Simulation summary

monoclinic SnSi2O6 (C2), +1.2% biaxial strain in the (100) plane by PBEsol => electron effective mass 0.57 m_e
monoclinic Al3InN4 (Pm), +4.5% biaxial strain in the (001) plane by PBE+D3 => electron effective mass 0.20 m_e
HgTe (P3221) by PBEsol => electron effective mass 0.59 m_e [experiment: HgTe (phase not stated): electron mass = 0.03 m_e (bulk, approximate value)]
tetragonal ZrHf3O8 (P-4m2), -1.2% biaxial strain in the (001) plane by MS2 => electron effective mass 1.03 m_e
Ruddlesden-Popper Sr2SnO4 (I4/mmm), -0.5% biaxial strain in the (001) plane by PBEsol => electron effective mass 0.35 m_e
W3MoSe8 (Imm2), -4.5% biaxial strain in the (010) plane by PBE+D3(BJ) (remark: doubtful) => electron effective mass 0.35 m_e
cubic perovskite barium titanium oxide by PBEsol => electron effective mass 0.57 m_e [experiment: BaTiO3 (phase not stated): electron mass = 10 m_e (smallest effective mass, slightly oxygen-deficient)]
GaSc3O6 (R3), -2% biaxial strain in the (0001) plane by r²SCAN => electron effective mass 1.75 m_e
trigonal InBaAs (P3m1) by PBEsol => electron effective mass 0.43 m_e
GeSi2O6 (C2), +1.5% uniaxial strain along [001] by PBE => electron effective mass 0.54 m_e
BaSi6N8 (Imm2), +1% biaxial strain in the (100) plane by GLLB-SC => electron effective mass 1.09 m_e
monoclinic Rb2PNO6 (Pm) by vdW-DF-cx => electron effective mass 1.24 m_e
BeZnS2 (R3m) by AM05 => electron effective mass 0.38 m_e
monoclinic SnGeSSe (Pm), +2% biaxial strain in the (001) plane by rev-vdW-DF2 => electron effective mass 0.39 m_e
orthorhombic Mo3WTe8 (Imm2), at 3 GPa by r²SCAN (remark: doubtful) => electron effective mass 0.45 m_e
tetragonal ScCsTl2F6 (I4/m), at 2 GPa by r²SCAN => electron effective mass 0.52 m_e
rhombohedral In2Sc2YN5 (R-3m), +1.6% biaxial strain in the (0001) plane, other dimensions held by PBE => electron effective mass 0.36 m_e
Cs2LiVO4 (Cmc21), +2% biaxial strain in the (001) plane by PBEsol (remark: doubtful) => electron effective mass 4.00 m_e
monoclinic SnGe3Si2N8 (Pm), -1.6% uniaxial strain along [010] by PBEsol => electron effective mass 0.32 m_e
LaYAl2O6 (P4/mmm), +2.25% shear strain between [110] and [001] by PBEsol => electron effective mass 0.50 m_e
HfSi3O8 (P3m1), on the lattice of GeSi3O8 by r²SCAN => electron effective mass 0.69 m_e
monoclinic Ti3HfO8 (Pm), +2% biaxial strain in the (001) plane by SCAN => electron effective mass 1.14 m_e
trigonal Mo3WSe5Te3 (P3m1) by GLLB-SC => electron effective mass 0.70 m_e
orthorhombic Ge3Si11 (Imm2) by PBE => electron effective mass 0.29 m_e
rhombohedral AlInCdO4 (R3m), +6.75% shear strain between [11-20] and [0001] by PBE => electron effective mass 0.20 m_e
ZnSiO3 (Imm2) by PBE => electron effective mass 0.33 m_e
orthorhombic hafnium zirconate (Pmmn) by PBEsol => electron effective mass 0.89 m_e
orthorhombic VZr11O24 (Pmm2), +3% biaxial strain in the (001) plane, other dimensions held by PBE (remark: doubtful: the gap is so narrow that the bands may be inverted) => electron effective mass 3.06 m_e
CdZnS2 (P3m1), +3% biaxial strain in the (0001) plane by PBEsol => electron effective mass 0.14 m_e
Ga4Se3S (P3m1) by PBE+D3(BJ) => electron effective mass 0.14 m_e
tetragonal SnHfC2O8 (I-4m2), at 1.5 GPa by PW91 (remark: doubtful) => electron effective mass 0.87 m_e
tetragonal zirconium oxide by r²SCAN => electron effective mass 0.83 m_e